First-principles data

formula; symmetry; case; functional; remark; result
GaN; P63mc; ordered alloy with Sc on 1 of 4 Ga sites, wurtzite structure, neutral Ga3ScN4 cell of symmetry P3m1, Sc fills whole (0001) planes, in tension along [0001], other stresses relaxed; DFT (r2SCAN); -; "strain energy (at 15% tensile strain) 204.4 meV/atom; strain energy (at 16.2% tensile strain) 232.2 meV/atom; strain energy (at 17.5% tensile strain) 259.4 meV/atom"
gaseous AcOnBu; -; name: butyl acetate; PBE0-D3(BJ)//ωB97X-D3(BJ); -; vertical ionization energy 10.04 eV
indium gallium zinc oxide (InGaZnO4); P2/m, No. 10; Re-for-Ga substitution, Ga and Zn ordered in rows, charge +3, spin 1/2, about Cs symmetry, nucleus: Ga with 4 O at 1.84 to 1.93 Å, 3.29 Å from the atom with the most spin; r2SCAN on HSE06 geometries; "the isotropic part lacks core polarization; in a test radical the isotropic part was over 25% off the all-electron value"; "isotropic ⁶⁹Ga hyperfine coupling a 94.3 MHz; axial ⁶⁹Ga hyperfine coupling b (A∥ = a + 2b) 3.69 MHz"
C impurity at the Σ7 (321)[-111] symmetric tilt grain boundary of face-centered cubic Cu; -; areal solute density 1/0.96 nm⁻²; DFT-PBEsol; only its sign in r2SCAN was checked against measurements; Rice-Wang change in the work of separation per solute atom (negative if embrittling) (solute left where the cleavage finds it) 0.17 eV
product complex of the gas-phase reaction Si(CH3)3(N(CH3)2) + HOSiH2OSiH2OH → Si(CH3)3(OSiH2OSiH2OH) + HN(CH3)2; -; "singlet; second reactant: a molecular model of a pair of neighbouring silanols; surface modeled: silica"; PBE0-D3(BJ)//ωB97X-D3(BJ); not checked against measurements; enthalpy at 298 K relative to the separated reactants -126.3 kJ/mol
amorphous Al2O3 with 7.2 F per nm²; -; "C atom (bonded to 3 H and C; C-C 1.54 Å; one of 2 alike) of intact adsorbed AlEt3, coverage 0.90 per nm²"; PBEsol ΔSCF on r2SCAN+rVV10 geometries; "not checked against measurements; one small patch, and a learned potential made the glass; the surface is metastable, as it has a lower form; partly dissociated, with a bond stretched by over 18%; a bond of the surface opens"; core-level C 1s binding-energy shift (relative to C bonded to 3 H and C in gaseous AlEt3) -0.02 eV
Ga dangling bond with two As and one O back-bond near the Al2O3/cation-terminated In0.5Ga0.5As(001) interface; -; 0.5 Å into the In0.5Ga0.5As from interface 1, the upper cation-terminated (001) face of In0.5Ga0.5As against Al2O3, total charge 0, reaction: Ga-H → bare Ga + H in a nearby bond; DFT (r2SCAN); "one path at one site in one model; the bonds that change differ from those named; not checked against measurements"; forward barrier 1.67 eV
isolated neutral Cu–Mo atom pair; -; lowest electronic state found, relative to the separated-atom limit; scalar-relativistic r2SCAN; not checked against measurements; "interaction energy (0.3 Å apart) 7823.1 eV; interaction energy (0.35 Å apart) 5257.5 eV; interaction energy (0.4 Å apart) 3648.7 eV; interaction energy (0.45 Å apart) 2598.3 eV; interaction energy (0.5 Å apart) 1906.7 eV; interaction energy (0.6 Å apart) 1032.4 eV"
wurtzite Al0.67Sc0.33N in which Mg replaces 2.08% of the cations and O replaces 2.08% of the anions; -; stress-free, single Al31Sc16MgN47O special quasirandom structure, collective polarization reversal through the hexagonal-BN-like intermediate; DFT-PBEsol; -; spontaneous polarization (half the charge switched along c) 106.1 μC/cm²
amorphous 2:1:2 indium-gallium-zinc oxide; -; "O atom (neighbours Ga at 1.84 Å (which has 3 O), In at 2.17 Å (6 O), Zn at 2.19 Å (5 O), In at 2.34 Å (6 O); 3.02 Å from the defect) at an O vacancy (charge +1; the missing O was bonded to 2 Ga and 1 Zn; nearest metals Ga at 1.7 Å, Zn at 2.0 Å, Ga at 2.3 Å, Zn at 3.0 Å and In at 3.1 Å)"; HSE06 on r2SCAN geometries; "not checked against measurements; a learned potential made the glass; it may ionize in a larger cell; this form is never the stable one in HSE06"; "isotropic ¹⁷O hyperfine coupling -55.7 MHz; principal ¹⁷O hyperfine value (smallest in size) -44.3 MHz; principal ¹⁷O hyperfine value (middle in size) -44.8 MHz; principal ¹⁷O hyperfine value (largest in size) -78.1 MHz"
slab model of the monoclinic ZrO2 (110) surface (P21/c, free-standing, 8 cation layers); -; substitutional NH on O sites, 1 per side per 39 Å² cell; HSE06 on r2SCAN+rVV10 geometries; "not checked against measurements; sensitive to the arrangement of H"; "magnitude of the difference between its faces' vacuum levels 0.00 eV; change in ionisation energy from the bare film (from the bulk band edge, mean of both faces) -0.27 eV"
superlattice of alternating (110) layers of rock-salt MgO and CaO; -; 2 and 2 cation planes in turn, stress-free, space group Pmmn; DFT (LDA); not checked against measurements; calculated band gap 4.34 eV
amorphous HfSiO4 network; -; reaction Hf-O + NH3 → Hf-NH2 + H-O of one molecule with one Hf-O bond, one typical reaction site, bond length 2.11 Å, first shell of the attacked Hf: 6 O, of the leaving O: 1 Si and 2 Hf at 92° and 135° to the bond; r2SCAN+rVV10; "this method missed its lab check on reaction energies; a learned potential made the glass; other bonds change too; the search is unsure in glasses with a metal; the attacked bond doesn't fully break"; "free energy of reaction (each gas at 1 bar, 25 °C) 1.88 eV; free energy of reaction (each gas at 1 bar, 400 °C) 2.54 eV; free energy of reaction (each gas at 1 bar, 900 °C) 3.37 eV"
gaseous [SbF3]2; -; -; PBE0-D3(BJ); -; "shortest Sb-F distance (centre to ligand) 1.885 Å; longest Sb-F distance (centre to ligand) 1.932 Å; intrinsic atomic orbital charge on the central Sb 1.76 e; Bader charge on the central Sb 2.17 e; distance between the two central atoms 3.808 Å"
Al monomer at a B step, the kind with triangular microfacets, on Al(111); -; -; transition-state theory on PBEsol with r2SCAN+rVV10's prefactor; "the same calculation in r2SCAN+rVV10 missed its lab check on barriers; only a scale, as the barrier is under 3 kT"; "rate per path of hopping on the terrace (100 °C) 3e+11 s⁻¹; rate per path of hopping on the terrace (250 °C) 6.1e+11 s⁻¹; rate per path of hopping on the terrace (400 °C) 9.1e+11 s⁻¹"
gaseous Si(OMe); -; name: methoxosilicon; ωB97M-V//ωB97X-D3(BJ); -; "change in the cation's energy on relaxing from the neutral's geometry -0.52 eV; change in the anion's energy on relaxing from the neutral's geometry -0.12 eV"
amorphous In-Ga-Zn oxide (In:Ga:Zn = 3:1:1); -; "In atom (neighbours O at 2.07, 2.16, 2.17 and 2.19 Å; H at 1.85 Å; nearest metal In at 3.13 Å; 1.85 Å from the defect) at an O vacancy holding two H (charge 0; as two H on metals; the missing O was bonded to 3 In; nearest metals In at 2.0 Å, In at 2.2 Å, In at 2.5 Å, Zn at 2.6 Å and In at 3.6 Å)"; HSE06 on r2SCAN geometries; "such values missed their lab check, which had only other elements; a learned potential made the glass"; "quadrupole coupling C_Q of ¹¹⁵In 182 MHz; field-gradient asymmetry η 0.86"
SiO2/Si3N4 (model 2); -; "Si atom (bonded to 3 N at 1.87 to 1.97 Å; 0.0 Å from the defect's centre; 2.3 Å into the amorphous Si3N4 from the interface) at a Si dangling bond (backed by three N) (charge -1; 2.3 Å into the amorphous Si3N4 from the interface) in a stack"; hybrid DFT (HSE06); one small model of the interface; intrinsic-atomic-orbital (IAO) charge of Si (ground state) 0.57 e
the reaction CH3N(CH3)CH2CHN(CH2)CH3* → CH3N(CH3)CH2CHN(CH)CH3* + H* on Al/Co-terminated CoAl(110); -; -; RPBE//rev-vdW-DF2; not checked against measurements; reaction energy (each species adsorbed separately) -0.50 eV
self-trapped holes (a peroxide at charge +2) in amorphous In2O3; -; on atoms within a few Å of an O site at the top of the valence band, originally bonded to In at 2.06 Å, In at 2.10 Å, In at 2.12 Å; DFT (r2SCAN); "a learned potential made the glass; not checked against measurements, and a related check on crystals missed; a single hole may be bound too weakly; one site in one model; includes a lasting rearrangement of the glass; the holes would rather be in the valence band"; effective correlation energy U 0.24 eV
one Ru atom on an ideal, vacancy-free GaSe ML membrane (freestanding); -; -; RPBE on r2SCAN+rVV10 geometries; the same calculation in r2SCAN+rVV10 missed its lab check; "binding energy (at its deepest site, against the free atom, positive if bound) 4.36 eV; energy relative to the free atom (at the transition state for passing through) -0.93 eV"
wurtzite Al0.75Sc0.25N with Be on 18.8% of the cation sites and compensating vacancies on 6.25% of the N sites; -; stress-free, one quasi-random Al27Sc12Be9N45 cell, single domain; DFT-PBEsol; not checked against measurements; "elastic constant C11 249 GPa; elastic constant C12 129 GPa; elastic constant C13 117 GPa; elastic constant C33 157 GPa; elastic constant C44 95 GPa"
Au_Ta in a-Ta36Si14N50; -; mean of the per-site values; DFT (r2SCAN); "not checked against measurements; a learned potential made the glass; the glass settled further at some sites; some hops differ from the host atom's; only 1 site gave a value; sites were chosen for an easy hop of the host's atom"; "binding energy to a neighbouring Ta vacancy (positive if they attract) -0.23 eV; activation energy of the vacancy hop relative to Ta's own (barrier difference less binding) -0.31 eV"
amorphous Si3N4 with surface NH2 (4.3 nm⁻²) and NH (4.3 nm⁻²); -; band of the symmetric N-H stretch of NH2 bonded to Si (3 modes per cell), supercell cross-section 1.2 nm²; DFT-PBEsol; one small patch, and a learned potential made the glass; mean length of the stretching bonds 1.023 Å
gaseous [CaBr2]2; -; -; PBE0-D3(BJ); -; "shortest Ca-Br distance (centre to ligand) 2.600 Å; longest Ca-Br distance (centre to ligand) 2.923 Å; intrinsic atomic orbital charge on the central Ca 1.69 e; Bader charge on the central Ca 1.57 e; distance between the two central atoms 3.373 Å"
clean (0001) facet of Ru; -; "reaction SiH2(NEt2)2 → SiH(NEt2)2* + H* (SiH2(NEt2)2 = bis(diethylamino)silane) at a full inhibitor layer of aniline (bound by aniline → C6H6N* + ½ H2; 1.9 per nm²), less one molecule per cell,, supercell area 1.57 nm², p_gas = 10 Pa"; transition-state theory on rev-vdW-DF2//r2SCAN+rVV10; "not checked against measurements; from a constrained structure, not a true saddle; with estimated vibrations"; "log10 of the net rate per site in s⁻¹, ignoring competing reactions (150 °C) 4.3; log10 of the net rate per site in s⁻¹, ignoring competing reactions (250 °C) 4.2; log10 of the net rate per site in s⁻¹, ignoring competing reactions (350 °C) 4.2"
cubic diamond (carbon); -; Nb at a substitutional site, charge state -1, 2 unpaired electrons; HSE06 (partly with r2SCAN force constants) + T-matrix; "not checked against measurements; leaves out scattering by the defect's spin or reorientation; from a small supercell, whose images affect the defect strongly"; resonant phonon-scattering frequency 4.9 THz
CHCCHC* → CHCCH* + C* on Ir(111); -; -; harmonic transition-state theory on optB88-vdW//rev-vdW-DF2; the same calculation in rev-vdW-DF2 missed its lab check on barriers; "log10 of the forward rate constant in s⁻¹ (200 °C) -2.8; log10 of the forward rate constant in s⁻¹ (300 °C) 0.0; log10 of the forward rate constant in s⁻¹ (400 °C) 2.0; log10 of the backward rate constant in s⁻¹ (300 °C, per site at unit coverages) 0.9"
SiOCH, modeled as methylated amorphous SiO2 with 2.8 Si-CH3 and 1.4 OH per nm²; -; "reaction triazole → C2H2N3* + H* (by N-H scission, opening one of the surface's Si-O bonds; triazole = 1,2,4-triazole), supercell area 1.45 nm², p_gas = 10 Pa"; transition-state theory on HSE06-D3(BJ)//r2SCAN+rVV10; "r2SCAN+rVV10 missed its lab check on sticking probabilities; one patch of a glass that a learned potential made; the product can fall back, so it assumes a further step that takes 1 s; the slab may have a lower form; with estimated vibrations"; "log10 of the net rate per site in s⁻¹, ignoring competing reactions (150 °C) -19.8; log10 of the net rate per site in s⁻¹, ignoring competing reactions (250 °C) -18.8; log10 of the net rate per site in s⁻¹, ignoring competing reactions (350 °C) -18.0; log10 of the net rate per site in s⁻¹, ignoring competing reactions (450 °C) -17.5"
amorphous TiO2 with 4.1 OH/nm²; -; "H2O adsorbed on a full inhibitor layer of bis(dimethylamino)dimethylsilane (bound by SiMe2(NMe2)2 + H* → SiC4H12N* + C2H7N; 2.0 per nm²), simulation cell cross-section 1.46 nm²"; r2SCAN+rVV10; "this method missed its lab check on layers' densities and losses; one patch of a glass that a learned potential made"; molecular adsorption energy (negative if bound) -0.80 eV
surface decomposition of CH3CCH2* to CH3CCH* + H* on the Al termination of Al3Ti(110); -; -; RPBE//rev-vdW-DF2; -; activation barrier from the adsorbed reactant 0.67 eV
Mo(CH2CHCH2)2 adsorbed on the Mo(110) surface; -; -; RPBE//rev-vdW-DF2; the same calculation in rev-vdW-DF2 missed its lab check; formation energy (against Mo(s), CH4(g) and H2(g)) 5.86 eV